First-principles data

formula & space group & functional & remark & magnetic moment per atom [μ_B/atom] \\
\hline
hexagonal Ga2Sb2S & P-6m2 & rev-vdW-DF2 & - & 0.00 \\
hexagonal LaF3 & P6_3/mmc & DFT-r2SCAN & - & 0.00 \\
monoclinic Nb5Co4Ge & C2/m & DFT-r2SCAN & the magnetic order is undecided & 0.33 \\
tetragonal NbSiO4 & I4/mcm & DFT-r2SCAN & - & 0.17 \\
monoclinic Mo3O5(OH) & P2_1/c & DFT-r2SCAN & - & 0.00 \\
rhombohedral La2Fe11Ir6 & R-3m & DFT-r2SCAN & - & 1.83 \\
tetragonal PdV4O9 & P4/n & r²SCAN+U & - & 0.00 \\
orthorhombic YMo2N5 & Pbam & DFT-r2SCAN & - & 0.00 \\
monoclinic CaPd2SeO6 & P2_1/c & DFT-r2SCAN & - & 0.00 \\
orthorhombic CsCuHfS3 & Cmcm & DFT-r2SCAN & - & 0.00 \\
CaNiN2 & C2/m & DFT-r2SCAN & the magnetic order is undecided & 0.00 \\
cubic LaYIn2 & Fm-3m & DFT-r2SCAN & - & 0.00 \\
AlHTe & I212121 & r²SCAN+rVV10 & - & 0.00 \\
hexagonal In6B & P6_3/mmc & DFT-r2SCAN & - & 0.00 \\
trigonal MgCu2Ag & P3 & DFT-r2SCAN & - & 0.00 \\
La2V5Sb3 & Amm2 & r²SCAN+rVV10 & the magnetic order is undecided & 0.02 \\